DFT (PBEsol) predicts that HfSiC2 in P63mc (remark: without LO-TO splitting) has a highest optical phonon frequency at Γ of 838 cm^-1.

r2SCAN meta-GGA predicts that PbZn2CdSe2Te2 in Cm (remark: doubtful: the cell and its end members may not have kept one structure) has an energy relative to the composition-weighted average of PbCd3Se2Te2 and PbZn3Se2Te2 in their Cm forms of 1.604 meV per atom.

DFT (PBEsol) predicts that CsKScBiTe4 in P2/m has a hole effective mass mh* harmonically averaged over directions of 0.545 m_0, a Hill shear modulus of 16.75 GPa, a polycrystalline Young's modulus (Hill) of 42.37 GPa, a maximum zone-centre vibrational frequency of the computational cell of 203.3 cm^-1, an energy relative to the composition-weighted average of K2ScBiTe4 and Cs2ScBiTe4 in their P2/m forms of 1.159 meV per atom and a Poisson's ratio from the Hill-averaged bulk and shear moduli of 0.265.

DFT (PBEsol) predicts that LiYS2 in I41/amd has a formation enthalpy of -1.90 eV per atom.

HSE12s gives ScZnAlO4 in R3m a calculated electronic band gap of 5.52 eV.

r2SCAN meta-GGA gives Ga3AlP2As2 in R3m (+3% biaxial strain in the (11-20) plane, other dimensions held) a calculated electronic band gap of 1.08 eV.

HSE06 hybrid DFT gives Ba6MgZnS8 in R32 a crystallographic density Dx of 4.112 g cm⁻³, an average nearest-neighbour interatomic distance of 2.751 Å, an a-axis length of 9.291 Å, a lattice constant c of 18.96 Å and an average distance from the S site to the atoms in its nearest-neighbour shell of 2.922 Å.

DFT (PBEsol) predicts that HfAlC2 in P4/mmm has an incompressibility of 208 GPa.